First-principles data

1T-PtS2, sulfur vacancy (V_S); HSE; (0/-) level relative to the valence band maximum 0.77 eV; (0/-) level's depth below the conduction band minimum 0.46 eV
AgVO3·H2O in Pnma, Mo on V's site; r2SCAN+rVV10 with HSE06 band edges; (+/0) level relative to the valence band maximum 2.35 eV; (+/0) level's depth below the conduction band minimum 0.98 eV; (0/-) level's depth below the conduction band minimum 0.61 eV
La3CuSiSe7 in P63, no. 173, chromium substituting for copper (Cr_Cu); DD-RSH-CAM; (2+/+) level relative to the valence band maximum 0.72 eV; (+/0) level relative to the valence band maximum 1.91 eV
SrZrF6 in Cmme, no. 67, niobium substituting for zirconium (Nb_Zr); r2SCAN with HSE06 band edges; (+/0) level relative to the valence band maximum 5.78 eV; (+/0) level's depth below the conduction band minimum 2.94 eV; (0/-) level's depth below the conduction band minimum 1.56 eV
TlDySe2 in R-3m, no. 166, native dysprosium interstitial (Dy_i); HSE (remark: 4f levels left out); (3+/+) level relative to the valence band maximum 0.55 eV; (3+/+) level's depth below the conduction band minimum 1.15 eV; (+/0) level relative to the valence band maximum 1.15 eV; (+/0) level's depth below the conduction band minimum 0.55 eV
amorphous Al50N50, cobalt substituting for aluminum (Co_Al), site-to-site average; r²SCAN (remark: the same calculation in HSE06 failed its lab check in oxides; a learned potential made the glass); (0/-) level relative to the valence band maximum 1.02 eV; (-/2-) level relative to the valence band maximum 2.84 eV
Zn2VN3 in Cmc21, no. 36, vanadium-on-zinc antisite defect; DD-RSH-CAM (remark: further charges may be stable); (3+/2+) level relative to the valence band maximum 0.54 eV; (3+/2+) level's depth below the conduction band minimum 2.22 eV; (+/0) level's depth below the conduction band minimum 0.56 eV
rhombohedral LaAlO3 in R-3c, Mg on Al's site next to Sr on La's site; r²SCAN (remark: a level of Mg_Al–Sr_La may be missing); (0/2-) level relative to the valence band maximum -0.30 eV